r2SCAN+rVV10 run on tetragonal (P42/nmc) HfO2 with Y on 12.5% of the cation sites and compensating vacancies on 3.12% of the O sites, with the dopants clustered on neighbouring sites, stress-free, Hf28Y4O62 cell (remark: the cell is held, and may deform if free) finished: mean Born effective charge of Y = 3.93 e, mean Born effective charge of Hf = 5.23 e, mean Born effective charge of O = -2.61 e
PBEsol ΔSCF on r2SCAN+rVV10 geometries run on Ir(111) surface with a 1/4 ML (2×2) oxygen overlayer in fcc hollow sites, C atom (bonded to O, and to Ir of the surface) of intact adsorbed CO, areal coverage of 0.98 per square nanometer (remark: not checked against measurements) finished: core-level C 1s binding-energy shift (relative to C bonded to O in gaseous CO, after adding the adsorbate-free surface's work function) = -4.56 eV
CCSD(T)//ωB97X-D3(BJ) run on gas-phase dissociative ionization e⁻ + InEt3 → InEt2 + C2H5⁺ + 2 e⁻ (remark: not checked against measurements) finished: thermochemical threshold energy at 0 K = 10.57 eV
PBEsol + Boltzmann transport run on ZrNi2Si2 (space group I4/mmm) (remark: the same calculation in r2SCAN missed its lab check) finished: phonon-limited resistivity at 673 K (along a) = 37.4 μΩ cm, phonon-limited resistivity at 673 K (along c) = 21.0 μΩ cm, phonon-limited resistivity at 673 K (averaged over directions) = 29.7 μΩ cm